## silver antimony ditelluride (AgSbTe2) in Fd-3m, Cl_Te, 12.5% Cl doping
HSE results
calculated energy of the lowest unoccupied state relative to the highest occupied state: 0.000 eV